formula; space group; observed; method; result
Cd2O4Rb2Sr; C2/m; -; r2SCAN shifted to the HSE06 gap; "long-wavelength index of refraction 1.86; ion-clamped dielectric constant 3.45; index of refraction at 589 nm 1.93; Δn(λ → ∞) 0.186; Δn at 589 nm 0.216; E_onset (direct absorption, α = 1/μm) 2.76 eV"
CsKN2O6; C2/c; -; r2SCAN shifted to the HSE06 gap; "long-wavelength index of refraction 1.52; ion-clamped dielectric constant 2.30; index of refraction at 589 nm 1.53; Δn(λ → ∞) 0.213; Δn at 589 nm 0.228; Abbe coefficient 45"
Ag3Co(NH3)2(CN)6; C2/c; -; r2SCAN+rVV10 shifted to the HSE06 gap; "long-wavelength index of refraction 1.74; ion-clamped dielectric constant 3.04; index of refraction at 589 nm 1.78; Δn(λ → ∞) 0.050; Δn at 589 nm 0.054; Abbe coefficient 35"
MoO4Sr; C2/m; MoO4Sr (I41/a): refractive index 1.91 (at 589 nm); r2SCAN shifted to the HSE06 gap; "long-wavelength index of refraction 1.79; ion-clamped dielectric constant 3.19; index of refraction at 589 nm 1.82; Δn(λ → ∞) 0.044; Δn at 589 nm 0.047; Abbe coefficient 33"